With dielectric-dependent range-separated hybrid r2SCAN, we obtain for hydrogen atom replacing selenium in a free-standing 2H-WSe2 monolayer (remark: such values missed their lab check) a (+/0) donor level above the valence band of 0.81 eV, a (+/0) donor level below the conduction band of 1.77 eV, a (+1/0) charge transition level relative to the vacuum level of -4.96 eV, a (0/-) acceptor level above the valence band of 1.84 eV, a (0/-) acceptor level below the conduction band of 0.74 eV and a (0/-1) charge transition level relative to the vacuum level of -3.93 eV.
With hybrid DFT (HSE06), we obtain for O interstitial in amorphous InGaZnO4 (at a site where it rests at charge 0 as a peroxide ion, with O bonded to Ga at 1.86 Å, and O bonded to Zn at 2.01 Å, In at 2.15 Å) (remark: a learned potential made the glass; not checked against measurements, and a related check on crystals missed; one site in one model) a (0/2-) transition level above the valence band of 1.63 eV.
Calculations on ruthenium at the zirconium position (RuZr) in monoclinic zirconium(IV) oxide (P21/c) (spin magnetic moments of 1 and 0 μB in charge states -1 and -2, respectively) with hybrid DFT (HSE06) yield a (-/2-) double acceptor level above the valence band of 4.00 eV and a (-/2-) double acceptor level below the conduction band of 1.29 eV.
With hybrid DFT (HSE06), we obtain for molybdenum at the silicon position (MoSi) in 4H-carborundum (P63mc) (k configuration on the Si sublattice, M(q = 0) = 2 μ_B, M(q = -1) = 3 μ_B) (remark: the spin is unsure) a (0/-) acceptor level above the valence band of 3.07 eV and a (0/-) acceptor level below the conduction band of 0.07 eV.
With G₀W₀@r2SCAN + r2SCAN relaxation energies, we obtain for arsenic at the fluorine position (AsF) in rhombohedral yttrium oxide fluoride (R-3m) (remark: an unsure finite-size correction; the host's gap may be too narrow; not converged with the cell's size; not checked against measurements) a (4+/2+) transition level above the valence band of 3.13 eV.
With DFT (r2SCAN), we obtain for an added Co atom in a-GeSe2 (mean of per-cell minimum-energy sites) (remark: not checked against measurements; a learned potential made the glass; the guest binds to a flaw of the glass in some cells; charge or spin leaves the guest in some cells) a (0/-) acceptor level above the valence band of 1.03 eV.
With G₀W₀@r2SCAN + r2SCAN relaxation energies, we obtain for a chromium interstitial (Cr_i) in ScAl7N8 (Cm) (ordered alloy) (remark: a lower state may be missing; less sure for a partly filled d or f shell; the host's gap may be too narrow; not converged with the cell's size; not checked against measurements) a (+/0) donor level above the valence band of 4.40 eV.
With DD-r2SCAN, we obtain for a nitrogen self-interstitial (N_i) in boron nitride (BN) (F-43m) (charge-state-specific ground-state geometry) (remark: not checked against measurements) a (+/0) donor level above the valence band of 2.30 eV, a pressure coefficient of the energy separation from the VBM up to the (+1/0) level of 1 meV/GPa and a pressure dependence of the (+1/0) level depth below E_C, d(E_C − E_T)/dP of 3 meV/GPa.